First-principles data

[r2SCAN+SOC] ZrTi2Ir2RhIn3 (space group Amm2) (remark: doubtful: it includes the strain energy of another functional's geometry): mixing energy relative to Zr3Ir2RhIn3 and Ti3Ir2RhIn3 in the P-62m structure = 13.70 meV/atom